| Compound | Symmetry | Functional | Enthalpy of formation [eV/atom] |
|---|---|---|---|
| Nb3WC2N2 | P3m1 | PET-OMat-S (machine-learned potential) | -0.59 |